According to r2SCAN + one-dimensional multiphonon theory with HSE06 coupling, a complex of a substitutional phosphorus impurity at the nitrogen site and a gallium vacancy in wurtzite gallium nitride (spin state with total moment 0 μB for defect charge -1 and 1 μB for defect charge -2) (remark: the same atoms are lower as another defect; other routes probably dominate; such values missed their lab check badly, and real capture can be far faster) has a direct multiphonon capture cross-section at 300 K (hole capture at charge -2) of 1.4e-21 cm².
According to r2SCAN + one-dimensional multiphonon theory with HSE06 coupling, a complex of substitutional platinum and substitutional selenium in diamond cubic silicon (Fd-3m) (spin state with total moment 0 μB for defect charge +2 and 1 μB for defect charge +1) (remark: such values missed their lab check badly, and real capture can be far faster) has a direct multiphonon capture cross-section at 300 K (hole capture at charge +1) of 3.4e-16 cm².
At the HISS + one-dimensional multiphonon theory with HSE06 coupling level, Y on Zr's site next to interstitial H in HfZrO4 (Pc) (net spin 1 μB at charge -1 and 0 μB at charge -2, in a metastable form at charge -1) (remark: one charge is never the lowest (negative U); the host also self-traps holes; depends on where the coupling is taken; such values missed their lab check badly, and real capture can be far faster) shows a direct multiphonon capture cross-section at 300 K (hole capture at charge -2) of 2.7e-15 cm².
At the DD-r2SCAN + one-dimensional multiphonon theory with HSE06 coupling level, a substitutional gold impurity at the gallium site in β-gallium oxide (C2/m) (Ga sublattice position coordinated by 6 O atoms, mean separation 2.00 Å, total spin magnetization 0 μB (charge state 0), 1 μB (charge state -1)) (remark: such values missed their lab check badly, and real capture can be far faster) shows a direct multiphonon capture cross-section at 300 K (electron capture at charge 0) of 8.3e-16 cm².
At the HSE06 + one-dimensional multiphonon theory level, a complex of a substitutional phosphorus impurity at the germanium site and a germanium vacancy in zinc-blende Si0.5Ge0.5 (chemically ordered alloy, total spin moment of 0 μ_B in the +1 charge state and 1 μ_B in the 0 charge state, with the 0 state in a metastable geometry) (remark: the same atoms are lower as another defect; from an extrapolated curve; such values missed their lab check badly, and real capture can be far faster) shows a direct multiphonon capture cross-section at 300 K (hole capture at charge 0) of 7.9e-14 cm², a direct multiphonon capture cross-section at 150 K (hole capture at charge 0) of 1.5e-13 cm², a direct multiphonon capture cross-section at 450 K (hole capture at charge 0) of 5.4e-14 cm², a direct multiphonon capture coefficient at 300 K (hole capture at charge 0) of 1.4e-06 cm³/s and an activation energy of the capture cross-section near 300 K (hole capture at charge 0) of -0.03 eV.
According to HISS + one-dimensional multiphonon theory with HSE06 coupling, a substitutional nickel impurity at the titanium site in anatase (titanium dioxide) (spin state with total moment 1 μB for defect charge +1 and 0 μB for defect charge 0) (remark: the same atoms are lower as another defect; a lower electronic state was found; other routes probably dominate; such values missed their lab check badly, and real capture can be far faster) has a direct multiphonon capture cross-section at 300 K (electron capture at charge +1) of 5.5e-23 cm².
According to DD-r2SCAN + one-dimensional multiphonon theory with HSE06 coupling, a substitutional chlorine impurity at the oxygen site in m-zirconia (O sublattice position coordinated by 3 Zr atoms, mean separation 2.09 Å, total spin magnetization 1 μB (charge state +2), 0 μB (charge state +1)) (remark: one charge is never the lowest (negative U); the host also self-traps holes; from an extrapolated curve; such values missed their lab check badly, and real capture can be far faster) has a direct multiphonon capture cross-section at 300 K (hole capture at charge +1) of 7.3e-17 cm².
At the HSE06 + one-dimensional multiphonon theory level, a complex of a substitutional carbon impurity at the silicon site and an oxygen vacancy in quartz (silica) (P3221) (net magnetization 1 μB (q = +1), 0 μB (q = 0), metastable geometry for q = 0) (remark: one charge is never the lowest (negative U); one vibration describes it poorly; other routes probably dominate; such values missed their lab check badly, and real capture can be far faster) shows a direct multiphonon capture cross-section at 300 K (hole capture at charge 0) of 4.4e-15 cm², a direct multiphonon capture cross-section at 150 K (hole capture at charge 0) of 6.9e-15 cm², a direct multiphonon capture cross-section at 450 K (hole capture at charge 0) of 3.2e-15 cm², a direct multiphonon capture coefficient at 300 K (hole capture at charge 0) of 2.5e-08 cm³/s and an activation energy of the capture cross-section near 300 K (hole capture at charge 0) of -0.02 eV.
At the DD-r2SCAN + one-dimensional multiphonon theory with HSE06 coupling level, a complex of a substitutional carbon impurity at the oxygen site and an oxygen vacancy in m-hafnium oxide (O sites: CN = 4 to Hf, d_avg = 2.20 Å, and CN = 3 to Hf, d_avg = 2.08 Å, M = 0 μB (q = +2), 1 μB (q = +1), metastable at q = +2) (remark: one charge is never the lowest (negative U); a lower electronic state was found; the carrier changes its orbital on the way; one vibration describes it poorly; from an extrapolated curve; near or past the s-wave limit, so it only shows fast capture; such values missed their lab check badly, and real capture can be far faster) shows a direct multiphonon capture cross-section at 300 K (electron capture at charge +2) of 7e-14 cm².
At the r2SCAN + one-dimensional multiphonon theory with HSE06 coupling level, a substitutional silver impurity at the tin site in rutile tin dioxide (P42/mnm) (spin state with total moment 1 μB for defect charge 0 and 2 μB for defect charge -1) (remark: from an extrapolated curve; other routes probably dominate; such values missed their lab check badly, and real capture can be far faster) shows a direct multiphonon capture cross-section at 300 K (hole capture at charge -1) of 2e-18 cm².
According to HISS + one-dimensional multiphonon theory with HSE06 coupling, a complex of a substitutional beryllium impurity at the gallium site and a gallium vacancy in zinc-blende gallium arsenide (spin state with total moment 2 μB for defect charge -2 and 1 μB for defect charge -3) (remark: the pair isn't bound at some charges; from an extrapolated curve; other routes probably dominate; such values missed their lab check badly, and real capture can be far faster) has a direct multiphonon capture cross-section at 300 K (electron capture at charge -2) of 7.8e-20 cm².
At the HISS + one-dimensional multiphonon theory with HSE06 coupling level, a substitutional sulfur impurity at the nitrogen site in wurtzite aluminum nitride (P63mc) (spin state with total moment 0 μB for defect charge +1 and 1 μB for defect charge 0) (remark: from an extrapolated curve; other routes probably dominate; near or past the s-wave limit, so it only shows fast capture; such values missed their lab check badly, and real capture can be far faster) shows a direct multiphonon capture cross-section at 300 K (electron capture at charge +1) of 2e-13 cm².
According to DD-r2SCAN + one-dimensional multiphonon theory with HSE06 coupling, a complex of a substitutional lithium impurity at the zinc site and a fluorine interstitial in IGZO (InGaZnO4) (P2/m) (ordered cation arrangement, net magnetization 3 μB (q = +1), 2 μB (q = 0), local-minimum rather than ground-state structure for q = 0) (remark: the same atoms are lower as another defect; from an extrapolated curve; such values missed their lab check badly, and real capture can be far faster) has a direct multiphonon capture cross-section at 300 K (hole capture at charge 0) of 1.9e-14 cm².
At the HISS + one-dimensional multiphonon theory with HSE06 coupling level, a hydrogen interstitial in cuprous oxide (Cu2O) (Pn-3m) (net magnetization 1 μB (q = 0), 0 μB (q = -1), metastable geometry for q = -1) (remark: such values missed their lab check badly, and real capture can be far faster) shows a direct multiphonon capture cross-section at 300 K (electron capture at charge 0) of 6e-22 cm².
According to r2SCAN + one-dimensional multiphonon theory with HSE06 coupling, a substitutional nickel impurity at the lanthanum site in hexagonal lanthanum oxide (P-3m1) (net magnetization 2 μB (q = -1), 1 μB (q = -2), metastable geometry for q = -1) (remark: it has rearranged away from the named sites; such values missed their lab check badly, and real capture can be far faster) has a direct multiphonon capture cross-section at 300 K (electron capture at charge -1) of 4.4e-18 cm².
According to DD-r2SCAN + one-dimensional multiphonon theory with HSE06 coupling, F on O's site in θ-Al2O3 (C2/m) (on the O site with 3 Al neighbours at a mean 1.79 Å, net spin 0 μB at charge +1 and 1 μB at charge 0, in a metastable form at charge +1) (remark: one charge is never the lowest (negative U); from an extrapolated curve; other routes probably dominate; such values missed their lab check badly, and real capture can be far faster) has a direct multiphonon capture cross-section at 300 K (electron capture at charge +1) of 1.6e-14 cm².
At the r2SCAN + one-dimensional multiphonon theory with HSE06 coupling level, a substitutional cobalt impurity at the silicon site in disilicon dinitride oxide (Si2N2O) (Cmc21) (spin state with total moment 5 μB for defect charge 0 and 4 μB for defect charge -1) (remark: other routes probably dominate; such values missed their lab check badly, and real capture can be far faster) shows a direct multiphonon capture cross-section at 300 K (hole capture at charge -1) of 1.1e-16 cm².
According to DD-r2SCAN + one-dimensional multiphonon theory with HSE06 coupling, an oxygen vacancy in argutite (germanium dioxide) (spin state with total moment 1 μB for defect charge +1 and 0 μB for defect charge 0) (remark: one charge is never the lowest (negative U); from an extrapolated curve; near or past the s-wave limit, so it only shows fast capture; such values missed their lab check badly, and real capture can be far faster) has a direct multiphonon capture cross-section at 300 K (electron capture at charge +1) of 5.5e-13 cm².
According to DD-r2SCAN + one-dimensional multiphonon theory with HSE06 coupling, a substitutional chromium impurity at the aluminum site in rhombohedral lanthanum aluminate (R-3c) (spin state with total moment 2 μB for defect charge +1 and 3 μB for defect charge 0) (remark: the carrier changes its orbital on the way; from an extrapolated curve; depends on where the coupling is taken; such values missed their lab check badly, and real capture can be far faster) has a direct multiphonon capture cross-section at 300 K (hole capture at charge 0) of 1.2e-16 cm².
At the HISS + one-dimensional multiphonon theory with HSE06 coupling level, a complex of a silicon vacancy and a fluorine interstitial in 4H-silicon carbide (Si(k) site, total magnetization 2 μ_B (q = -1) and 1 μ_B (q = -2)) (remark: the spin is unsure; from an extrapolated curve; such values missed their lab check badly, and real capture can be far faster) shows a direct multiphonon capture cross-section at 300 K (electron capture at charge -1) of 1.3e-18 cm².
According to HISS + one-dimensional multiphonon theory with HSE06 coupling, a hydrogen interstitial in zinc-blende ZnTe (spin state with total moment 1 μB for defect charge 0 and 0 μB for defect charge -1) (remark: one charge is never the lowest (negative U); one vibration describes it poorly; from an extrapolated curve; other routes probably dominate; such values missed their lab check badly, and real capture can be far faster) has a direct multiphonon capture cross-section at 300 K (hole capture at charge -1) of 1.5e-15 cm².
At the DD-r2SCAN + one-dimensional multiphonon theory with HSE06 coupling level, a silicon-on-hafnium antisite in hafnium silicate (HfSiO4) (I41/amd) (spin state with total moment 1 μB for defect charge +1 and 0 μB for defect charge 0) (remark: the same atoms are lower as another defect; the carrier moves to other atoms on the way, and a lower barrier may exist; such values missed their lab check badly, and real capture can be far faster) shows a direct multiphonon capture cross-section at 300 K (hole capture at charge 0) of 1.4e-15 cm².
At the HISS + one-dimensional multiphonon theory with HSE06 coupling level, a substitutional arsenic impurity at the tellurium site in zinc-blende cadmium telluride (spin state with total moment 1 μB for defect charge 0 and 0 μB for defect charge -1) (remark: one charge is never the lowest (negative U); other routes probably dominate; such values missed their lab check badly, and real capture can be far faster) shows a direct multiphonon capture cross-section at 300 K (electron capture at charge 0) of 3.5e-24 cm².
According to HSE06 + one-dimensional multiphonon theory, B on Si's site next to a vacancy of N in β-Si3N4 (P63/m) (on the N site with 3 Si neighbours at a mean 1.73 Å, net spin 0 μB at charge +2 and 1 μB at charge +1) (remark: one charge is never the lowest (negative U); such values missed their lab check badly, and real capture can be far faster) has a direct multiphonon capture cross-section at 300 K (hole capture at charge +1) of 1.3e-20 cm², a direct multiphonon capture cross-section at 150 K (hole capture at charge +1) of 9.2e-22 cm², a direct multiphonon capture cross-section at 450 K (hole capture at charge +1) of 4.2e-20 cm², a direct multiphonon capture coefficient at 300 K (hole capture at charge +1) of 1.5e-13 cm³/s and an activation energy of the capture cross-section near 300 K (hole capture at charge +1) of 0.08 eV.